rearranged model of F-containing a-SiO₂ with HF adsorbed at an areal density of 4.1 nm⁻², cell area 1.45 nm² by r2SCAN+rVV10 (remark: a rebuilt layer, which a real surface needn't reach; one patch of a glass that a learned potential made) -> mean Bader charge before the modification (lifted surface O bonded to 1 H of the added atoms) -1.68 e, mean Bader charge after the modification (lifted surface O bonded to 1 H of the added atoms) -1.49 e, mean length of the intact back bonds to Si before the modification (lifted surface O bonded to 1 H of the added atoms) 1.602 Å, mean length of the intact back bonds to Si after the modification (lifted surface O bonded to 1 H of the added atoms) 1.613 Å
Ag(111) surface carrying 4.6 adsorbed sulfur atoms per nm², with no termination before adsorption, cell area 0.86 nm² by r2SCAN+rVV10 (remark: a rebuilt layer, which a real surface needn't reach) -> mean Bader charge before the modification (lifted surface Ag bonded to 2 S of the added atoms) -0.02 e, mean Bader charge after the modification (lifted surface Ag bonded to 2 S of the added atoms) 0.38 e, mean length of the intact back bonds to Ag before the modification (lifted surface Ag bonded to 2 S of the added atoms) 2.882 Å, mean length of the intact back bonds to Ag after the modification (lifted surface Ag bonded to 2 S of the added atoms) 2.759 Å
tetragonal SrTiO₃(001) (TiO₂ termination), clean at the outset, carrying 9.9 adsorbed HF per nm², cell area 1.21 nm² by r2SCAN+rVV10 (remark: a rebuilt layer, which a real surface needn't reach) -> mean Bader charge before the modification (surface Sr bonded to 1 F of the added atoms) 1.62 e, mean Bader charge after the modification (surface Sr bonded to 1 F of the added atoms) 1.63 e, mean length of the intact back bonds to O before the modification (surface Sr bonded to 1 F of the added atoms) 2.699 Å, mean length of the intact back bonds to O after the modification (surface Sr bonded to 1 F of the added atoms) 2.707 Å
initially bare rutile GeO2(110), after adsorbing 0.9 HF per nm², 1.07 nm² cell by r2SCAN+rVV10 (remark: sensitive to the slab's thickness) -> mean Bader charge before the modification (surface Ge bonded to 1 F of the added atoms) 2.52 e, mean Bader charge after the modification (surface Ge bonded to 1 F of the added atoms) 2.62 e, mean length of the intact back bonds to O before the modification (surface Ge bonded to 1 F of the added atoms) 1.852 Å, mean length of the intact back bonds to O after the modification (surface Ge bonded to 1 F of the added atoms) 1.912 Å
chlorine-modified α-MoO₃(010) (0.8 O/nm² of the bare surface replaced, each by 2 Cl), cell area 1.29 nm² by r2SCAN+rVV10 (remark: a rebuilt layer, which a real surface needn't reach; the slab may be too thin) -> mean Bader charge before the modification (surface Mo bonded to 1 Cl of the added atoms) 2.80 e, mean Bader charge after the modification (surface Mo bonded to 1 Cl of the added atoms) 2.68 e, mean length of the intact back bonds to O before the modification (surface Mo bonded to 1 Cl of the added atoms) 1.953 Å, mean length of the intact back bonds to O after the modification (surface Mo bonded to 1 Cl of the added atoms) 1.947 Å
Cl/In₀.₅Ga₀.₅As(110) with 8.2 Cl atoms nm⁻² adsorbed on the originally clean surface, cell area 1.46 nm² by r2SCAN+rVV10 (remark: a rebuilt layer, which a real surface needn't reach; the alloy is an ordered stand-in) -> mean Bader charge before the modification (lifted surface Ga bonded to 3 Cl of the added atoms) 0.67 e, mean Bader charge after the modification (lifted surface Ga bonded to 3 Cl of the added atoms) 1.37 e
rearranged fluorinated m-HfO₂(1̄11) with surface F, after HF adsorption to a coverage of 0.8 nm⁻², cell area 1.31 nm² by r2SCAN+rVV10 (remark: a rebuilt layer, which a real surface needn't reach) -> mean Bader charge before the modification (surface F bonded to 1 H of the added atoms) -0.67 e, mean Bader charge after the modification (surface F bonded to 1 H of the added atoms) -0.76 e
initially bare diamond(100), with symmetric dimers (2×1), after adsorbing 1.0 HF per nm², cell area 1.01 nm² by r2SCAN+rVV10 (remark: r2SCAN+rVV10's magnetism here may be an artefact) -> mean Bader charge before the modification (surface C bonded to 1 F of the added atoms) -0.04 e, mean Bader charge after the modification (surface C bonded to 1 F of the added atoms) 0.61 e, mean length of the intact back bonds to C before the modification (surface C bonded to 1 F of the added atoms) 1.470 Å, mean length of the intact back bonds to C after the modification (surface C bonded to 1 F of the added atoms) 1.554 Å
bixbyite In₂O₃(111) slab with 6.8 H adatoms per nm² on its originally bare surface, cell area 1.78 nm² by r2SCAN+rVV10 (remark: a rebuilt layer, which a real surface needn't reach; electrons probably enter the slab's conduction band, so it's sensitive to the cell and method) -> mean Bader charge before the modification (lifted surface O bonded to 1 H of the added atoms) -1.28 e, mean Bader charge after the modification (lifted surface O bonded to 1 H of the added atoms) -1.25 e
initially bare Rh(111), after adsorbing 1.3 Cl per nm², 0.75 nm² cell by r2SCAN+rVV10 (remark: its electronic state is in doubt; r2SCAN+rVV10's magnetism here may be an artefact) -> mean Bader charge before the modification (surface Rh bonded to 1 Cl of the added atoms) -0.05 e, mean Bader charge after the modification (surface Rh bonded to 1 Cl of the added atoms) 0.07 e, mean length of the intact back bonds to Rh before the modification (surface Rh bonded to 1 Cl of the added atoms) 2.668 Å, mean length of the intact back bonds to Rh after the modification (surface Rh bonded to 1 Cl of the added atoms) 2.693 Å